Computed values

Task: estimate the r2SCAN+rVV10 result for the etch step *La + *OH + HBr(g) → *La-Br + H2O(g) (HBr turning OH into H2O) on hydroxylated hexagonal La2O3(0001), with 10.0 OH per nm² (1.20 nm² cell) (remark: the saddle covers only a later part of the step; the saddle may be that of another motion; the surface has many forms, and lower ones may exist; the surface is metastable, as it has a lower form).
Answer: La-Br distance at the transition state (a bond that the reaction forms) 4.21 Å, O-H distance at the transition state (a bond that the reaction forms) 0.97 Å, Br-H distance at the transition state (a bond that the reaction breaks) 2.59 Å, O-La distance at the transition state (a bond that the reaction breaks, shorter of two) 4.11 Å, O-La distance at the transition state (a bond that the reaction breaks, longer of two) 4.71 Å and lower bound on the transition state's imaginary frequency 30 cm-1